Crystal; System; Theory; Remark; ΔG_rxn at 25 °C [kJ/mol]
the aqueous reaction HCl + Ti(OH)3(OHf(OH)3) → HfCl(OH)3 + Ti(OH)4; undissociated molecules at 1 mol/L in pure water, no explicit solvent; LC-ωPBE-D3(BJ)/SMD//B3LYP-D4; checked against only a few measurements; -26.2
conversion of HF and SiH(OH)₃ to SiF(OH)₃ and H₂ in an aqueous medium; in pure water, 1 M undissociated molecules, continuum solvation only; PBE0-D3(BJ)/SMD//B3LYP-D4; "checked against only a few measurements; the continuum hydrates HF too weakly"; -114.7
aqueous reaction H3PO4 + H8O13Si8 (SMILES O[Si]12O[SiH]3O[SiH]4O[SiH]5O[SiH](O3)O[SiH](O[SiH](O5)O[SiH](O4)O1)O2) → H11O17PSi8 (SMILES O=P(O)(O)O[Si]1(O)O[SiH]2O[SiH]3O[SiH](O)O[SiH]4O[SiH](O3)O[SiH](O2)O[SiH](O4)O1); in pure water, 1 M undissociated molecules, continuum solvation only; ωB97M-V/C-PCM//B3LYP-D4; checked against only a few measurements; 28.9
conversion of H₂O and GeH(GeH₃)₃ to GeH₄ and GeH(OH)(GeH₃)₂ in an aqueous medium; in pure water, 1 M undissociated molecules, continuum solvation only; ωB97M-V/C-PCM//B3LYP-D4; checked against only a few measurements; 16.1
conversion of HF and SiH₂(OH)(SbH₂) to SiH₂F(OH) and SbH₃ in an aqueous medium; in pure water, 1 M undissociated molecules, continuum solvation only; r2SCAN-D4/SMD//B3LYP-D4; "checked against only a few measurements; the continuum hydrates HF too weakly"; -116.6
conversion of NH₃ and Ge(OH)₃(OSiH₃) to SiH₃(OH) and Ge(OH)₃(NH₂) in an aqueous medium; in pure water, 1 M undissociated molecules, continuum solvation only; r2SCAN-D4/SMD//B3LYP-D4; checked against only a few measurements; 25.6
conversion of CH₃C(O)OOH and SiHF(GeH₃)₂ to CH₃COOH and SiF(OH)(GeH₃)₂ in an aqueous medium; in pure water, 1 M undissociated molecules, continuum solvation only; DLPNO-CCSD(T)/CBS//B3LYP-D4 plus ωB97M-V/SMD solvation; checked against only a few measurements; -445.8
the aqueous reaction H2O + Ge(OH)3(SnH3) → Ge(OH)4 + SnH4; undissociated molecules at 1 mol/L in pure water, no explicit solvent; DLPNO-CCSD(T)/CBS//B3LYP-D4 plus ωB97M-V/SMD solvation; checked against only a few measurements; 7.1